Computed values

Formula & Symmetry & Method & Incompressibility [GPa] \\
\hline
La$_{5}$Sn$_{2}$Ge & Pbam & PET-OMat-S (machine-learned potential) & 45 \\
WOBr$_{2}$I$_{2}$ & C2/m & vdW-DF-cx & 39 \\
La$_{2}$CuSi & R3m & PBEsol & 53 \\
Hf$_{2}$Ti$_{3}$CN$_{4}$ & I4mm & PET-MAD-S 1.6 (machine-learned potential) & 235 \\
Sc$_{3}$Ti$_{5}$N$_{8}$ & R$\bar{3}$m & PBEsol & 266 \\
Cs$_{2}$PtI$_{2}$Br$_{2}$ & Pmm2 & HSE06 & 8 \\
BaAu$_{2}$InSn & I$\bar{4}$m2 & PBEsol & 67 \\
LaAuAgGe$_{2}$ & I$\bar{4}$m2 & HSE06 & 93 \\
Cr$_{3}$MnO$_{8}$ & Cm & r2SCAN & 186 \\
Hf$_{2}$MoPtSi$_{2}$ & Pmn2$_{1}$ & PET-MAD-S 1.6 (machine-learned potential) & 177 \\
PbBi$_{2}$O$_{6}$ & P$\bar{3}$1m & r2SCAN & 87 \\
ScNi$_{5}$Ga$_{7}$ & Imm2 & SevenNet-0 (machine-learned potential) & 125 \\